DFT results

fluorinated monoclinic HfO2(001), with 7.6 bridging F per nm², Hf atom (bonded to 4 N, and to O and F of the surface) of intact adsorbed Hf(NMe2)4, coverage 0.95 per nm² | HSE06 ΔSCF on r2SCAN+rVV10 geometries (remark: not checked against measurements; one of several forms of this termination; the surface is metastable, as it has a lower form; less sure for a transition metal in a compound) | core-level Hf 4f7/2 binding-energy shift (relative to Hf bonded to 4 N in gaseous Hf(NMe2)4): 1.42 eV